First-principles data

We ran r2SCAN meta-GGA on a vacancy–nitrogen defect pair (VAs–NAs) in GaAs (charge state +1) (remark: such values missed their lab check; one k-point can split like atoms by about 0.3 eV) and found that its initial-state ΔBE(As 3d) vs. defect-free crystal (single atom at r = 5.9 Å from defect center) is 0.18 eV.

When a copper-for-gallium substitution (CuGa) in CuAu-I ordered InGaAs2 ((001) layers occupied alternately by In and Ga (in practice a mostly random solid solution), charge q = -2) is calculated with r2SCAN meta-GGA (remark: such values missed their lab check; one k-point can split like atoms by about 0.3 eV), the mean initial-state As 3d binding energy shift of 4 atoms at 2.4 Å from the defect centre, relative to the pristine crystal is -0.80 eV.

We ran r2SCAN meta-GGA on a vacancy–vacancy defect pair (VAs–VAl) in AlAs (charge state -2) (remark: such values missed their lab check) and found that its mean initial-state As 3d binding energy shift of 3 atoms at 2.9 Å from the defect centre, relative to the pristine crystal is -1.44 eV and its mean initial-state As 3d binding energy shift of 6 atoms at 4.1 Å from the defect centre, relative to the pristine crystal is -0.43 eV.